Simulation summary

| Compound | Symmetry | Functional | Result |
|---|---|---|---|
| orthorhombic Ag2Mg8Sn | Imm2, #44 | DFT-r2SCAN | interband part of Im ε(ω) at a photon energy of 3 eV 7.8; interband part of Im ε(ω) at a photon energy of 5 eV 1.6 |
| tetragonal AlAs3Ni12 | P4/mmm, #123 | DFT-r2SCAN | interband part of Im ε(ω) at a photon energy of 0.5 eV 37; interband part of Im ε(ω) at a photon energy of 0.75 eV 37; interband part of Im ε(ω) at a photon energy of 1 eV 35; interband part of Im ε(ω) at a photon energy of 1.25 eV 59; interband part of Im ε(ω) at a photon energy of 1.5 eV 61; interband part of Im ε(ω) at a photon energy of 2 eV 25 |
| tetragonal Ag4S5Sb | I4/m, #87 | DFT-r2SCAN | interband part of Im ε(ω) at a photon energy of 0.5 eV 51; interband part of Im ε(ω) at a photon energy of 0.75 eV 53; interband part of Im ε(ω) at a photon energy of 1 eV 20; interband part of Im ε(ω) at a photon energy of 1.25 eV 6.5; interband part of Im ε(ω) at a photon energy of 1.5 eV 5.7; interband part of Im ε(ω) at a photon energy of 2 eV 5.5 |
| tetragonal Rh3V2Zn | P4/mmm, #123 | DFT-r2SCAN | interband part of Im ε(ω) at a photon energy of 3 eV 20; interband part of Im ε(ω) at a photon energy of 5 eV 8.2 |
| hexagonal AgGaHf | P-6m2, #187 | DFT-r2SCAN | interband part of Im ε(ω) at a photon energy of 3 eV 14; interband part of Im ε(ω) at a photon energy of 5 eV 9.9 |
| hexagonal CaGeNi2 | P63/mmc, #194 | DFT-r2SCAN | interband part of Im ε(ω) at a photon energy of 0.5 eV 15; interband part of Im ε(ω) at a photon energy of 0.75 eV 7.0; interband part of Im ε(ω) at a photon energy of 1 eV 6.0; interband part of Im ε(ω) at a photon energy of 1.25 eV 8.8; interband part of Im ε(ω) at a photon energy of 1.5 eV 16; interband part of Im ε(ω) at a photon energy of 2 eV 9.2 |
| tetragonal AuPt2Ti | P4/mmm, #123 | DFT-r2SCAN | interband part of Im ε(ω) at a photon energy of 0.5 eV 7.4; interband part of Im ε(ω) at a photon energy of 0.75 eV 9.2; interband part of Im ε(ω) at a photon energy of 1 eV 13; interband part of Im ε(ω) at a photon energy of 1.25 eV 25; interband part of Im ε(ω) at a photon energy of 1.5 eV 31; interband part of Im ε(ω) at a photon energy of 2 eV 28 |
| tetragonal CuGa2Pd6 | P42/mnm, #136 | DFT-r2SCAN | interband part of Im ε(ω) at a photon energy of 0.5 eV 57; interband part of Im ε(ω) at a photon energy of 0.75 eV 43; interband part of Im ε(ω) at a photon energy of 1 eV 33; interband part of Im ε(ω) at a photon energy of 1.25 eV 27; interband part of Im ε(ω) at a photon energy of 1.5 eV 22; interband part of Im ε(ω) at a photon energy of 2 eV 17 |
| tetragonal B2Hf2Mn | P4/mbm, #127 | DFT-r2SCAN | interband part of Im ε(ω) at a photon energy of 0.5 eV 39; interband part of Im ε(ω) at a photon energy of 0.75 eV 35; interband part of Im ε(ω) at a photon energy of 1 eV 28; interband part of Im ε(ω) at a photon energy of 1.25 eV 18; interband part of Im ε(ω) at a photon energy of 1.5 eV 16; interband part of Im ε(ω) at a photon energy of 2 eV 19 |
| Zr9Mo4O3 | P63/mmc | DFT-r2SCAN | interband part of Im ε(ω) at a photon energy of 3 eV 18; interband part of Im ε(ω) at a photon energy of 5 eV 10 |
| monoclinic MgN4NbSc2 | P2/m, #10 | DFT-r2SCAN | interband part of Im ε(ω) at a photon energy of 0.5 eV 2.7; interband part of Im ε(ω) at a photon energy of 0.75 eV 0.66; interband part of Im ε(ω) at a photon energy of 1 eV 0.34; interband part of Im ε(ω) at a photon energy of 1.25 eV 0.24; interband part of Im ε(ω) at a photon energy of 1.5 eV 1.9; interband part of Im ε(ω) at a photon energy of 2 eV 1.4 |
| orthorhombic CaPdSn | Pnma, #62 | DFT-r2SCAN | interband part of Im ε(ω) at a photon energy of 3 eV 11; interband part of Im ε(ω) at a photon energy of 5 eV 6.0 |